Simulation summary

formula; case; theory; local moment μ(CuH) (within atomic spheres, t = 136.3 fs) [Bohr magnetons]
(111)-oriented copper with 4.6 × 10¹⁴ hydrogen atoms/cm² added to its bare surface; recoil ejection of CuH from the surface, outward-normal kick to the whole CuH group incl. shared ligands, 9 Cu-Cu, 1 Cu-H and 2 H-Cu bonds to the surface, Cu 0.91 Å below the highest atom, 0.66 nm² cell, 0 K, single trajectory at 5.276 eV recoil; r²SCAN molecular dynamics; 0.00